Within r2SCAN+rVV10, lead on the aluminum site (site 2 of 3) in Al4 Cu3 La2 Pt1 [C222, #21] (1/12 substitution) is found to have an electronic density of states near the Fermi level (within about 0.4 eV) of 0.571 states/eV per atom.